Computed values

According to r2SCAN on HSE06 geometries, Ga on Al's site in α-Al2O3 (space group R-3c) (charge -1, spin 1/2, about C3 symmetry) (remark: this charge is never the stable one) has a total spin population on the Al atoms of 0.04 electrons, a total spin population on the Ga atoms of 0.43 electrons and a total spin population on the O atoms of 0.53 electrons.